Simulation summary

With r2SCAN meta-GGA, we obtain for Be2AlO2N (R3m) a volume of 7.5 Å³ per atom. Calculations on Ru3Tc (P63/mmc) with the RPA on the bulk modulus (on r²SCAN's orbitals) yield a bulk modulus by the RPA of 326 GPa. Calculations on Ti3Mn2H2 (I4/mmm) with r2SCAN meta-GGA yield a magnetic moment of 0.27 μB per atom. With G0W0 with the Bethe-Salpeter equation (from r²SCAN), we obtain for CsMgCl3·6H2O (C2/c) a calculated optical gap by G0W0 and the Bethe-Salpeter equation of 7.41 eV, an energy of the lowest direct exciton by G0W0 and the Bethe-Salpeter equation of 7.41 eV and a calculated binding energy of the exciton that the optical gap counts of 1.13 eV. With r²SCAN+rVV10, we obtain for Ag2CoGe2Te5 (Pca21) (remark: the magnetic order is undecided) a magnetic moment of 0.10 μB per atom. Calculations on AgHgTe2Tl (Pnma) with r2SCAN meta-GGA yield an electronic permittivity by r2SCAN of 14.74. With r2SCAN meta-GGA, we obtain for Mn5P2Te2 (P-3m1) a volume of 19.7 Å³ per atom. With r2SCAN meta-GGA, we obtain for Co7Pt6 (R-3m) a formation energy of -0.10 eV per atom. Calculations on N4SiZr2 (Fddd) with PET-MAD, harmonic, on a structure that the potential relaxed and DFT didn't yield a lowest optical phonon at Γ (negative if imaginary) by a learned potential of 134 cm⁻¹, a highest phonon at Γ without the LO shift by a learned potential of 875 cm⁻¹, a lowest phonon among the waves that double the cell (negative if imaginary) by a learned potential of 94 cm⁻¹, a most imaginary phonon (negative, or 0 if there is none) by a learned potential of 0 cm⁻¹, a top of the phonon spectrum by a learned potential of 907 cm⁻¹ and a mean phonon frequency by a learned potential of 452 cm⁻¹. Calculations on HoIr3B (Pm-3m) with DFT (PBEsol) yield a volume of 14.5 Å³ per atom. With r2SCAN meta-GGA, we obtain for Fe3Ge4Ni17 (P-62m) a density of 9.08 g/cm³, an energy above competing phases of 80 meV/atom, a cohesive energy of 4.65 eV/atom and a states at Fermi level of 0.82 per eV per atom. Calculations on BrMg2SbSe3 (P-3m1) with r²SCAN+rVV10 yield a formation energy of -0.92 eV per atom. Calculations on V2O5 (C2/c) with r²SCAN+rVV10 yield a magnetic moment of 0.00 μB per atom. With r2SCAN meta-GGA, we obtain for the (110) surface of Ta3W (P4/nmm) a work function of 4.84 eV. Calculations on MgSb2Sn (P-4m2) with r²SCAN+rVV10 yield a magnetic moment of 0.00 μB per atom. Calculations on BaTi3Ga5 (Pmm2) with r2SCAN meta-GGA yield a volume of 20.1 Å³ per atom. Calculations on Li11P5Ti (Cm) with r2SCAN meta-GGA yield a density of 1.78 g/cm³, an energy above competing phases of 19 meV/atom and a cohesive energy of 3.12 eV/atom. Calculations on HTB-F3Fe with r2SCAN meta-GGA yield a density of 3.16 g/cm³, an energy above competing phases of 18 meV/atom and a cohesive energy of 4.43 eV/atom. When F3Fe (R-3c) is measured, the density is 3.52 g/cm³ (293 K) and the cohesive energy is 4.25 eV per atom (heats of formation). With r²SCAN+rVV10, we obtain for GaGe2Sb (I-42d) a magnetic moment of 0.00 μB per atom. With r2SCAN meta-GGA, we obtain for In2O5Ta2 (Cmcm) a volume of 18.2 Å³ per atom. With r2SCAN meta-GGA, we obtain for As5Cr3EuTi (P63mc) (remark: the magnetic order is undecided) a magnetic moment of 0.90 μB per atom. Calculations on AgTiNbO5 (P-1) with r2SCAN meta-GGA yield a density of 5.01 g/cm³, an energy above competing phases of 12 meV/atom and a cohesive energy of 6.07 eV/atom. Calculations on the Cr3Mn2 (111) surface (P-421m) with r²SCAN+rVV10 yield a surface energy of 2.11 J/m². With r2SCAN meta-GGA, we obtain for AsFrK2 (P-3m1) a density of 3.69 g/cm³ and an energy above competing phases of 1 meV/atom.